HSE12s run on LaAgNiZn (R3m) finished: theoretical bandgap = 0.0 eV
DFT (LDA) run on Al6C3Te2S (C2, #5) finished: theoretical bandgap = 0.0 eV
TASK run on Cu2CdSiSeTe3 (Cm, #8), -2% uniaxial strain along [100] finished: theoretical bandgap = 1.2 eV
MS0 run on TaVWRu (P4mm), -4.5% uniaxial strain along [110], other dimensions held finished: theoretical bandgap = 0.0 eV
DFT-PBEsol run on SrAu5 (P6/mmm, #191), on the lattice of SrPt5 finished: theoretical bandgap = 0.0 eV
hybrid DFT (HSE06) run on Cd2SiSeS3 (P1, #1) finished: theoretical bandgap = 2.8 eV
HSE06+D3(BJ) run on Hg2AsI2 (P-1, #2), at 2 GPa finished: theoretical bandgap = 1.8 eV
HISS run on Cd2Sn2As2BiSb (C2, #5) finished: theoretical bandgap = 0.2 eV